Calculated properties

1. MoCrAlC (P63mc): MACE-MPA-0 (machine-learned potential) lowest optical phonon frequency at Γ (imaginary shown as negative) 75.36 cm-1
2. alumina (No. 148): r2SCAN+rVV10 calculated smallest direct gap 6.920 eV; vs observed: Al2O3 (sapphire, R-3c): band gap = 9.0 eV (300 K)
3. TiO2(B) (C2/m), at 4 GPa: DFT (PBE) lowest optical phonon frequency at Γ (imaginary shown as negative) 119.6 cm-1
4. hexagonal WO3 (P6/mmm): PET-OMAD-S (machine-learned potential) elastic Debye temperature θ_D 557.5 K; vs observed: WO3 (phase not stated): Debye temperature = 380 K (1 to 55 K, calorimetric, heat capacity)
5. NbHfCN (No. 160), ε = +3% along [11̄00], all other strain components zero: DFT-LDA density of states within about 0.2 eV of the Fermi energy 0.334 states/eV per atom, mean magnitude of the group velocity on the Fermi surface 6.692 10⁵ m/s, total energy per atom referenced to zero strain 16.48 meV per atom, axial stress under uniaxial loading (tensile positive) 15.63 GPa
6. GaInTeSe (No. 10), -0.8% uniaxial strain parallel to [001]: DFT (r2SCAN) cell volume per atom 25.7 A^3/atom
7. MoW₂NbS₈ (No. 187): GFN1-xTB (tight binding) lowest optical phonon frequency at Γ (imaginary shown as negative) 13.14 cm-1
8. γ-Si3N4 (Fd-3m), -1.5% biaxial strain in the (001) plane: DFT (PBEsol) total energy per atom referenced to zero strain 7.136 meV per atom, avg. in-plane stress (+ = tension) -9.410 GPa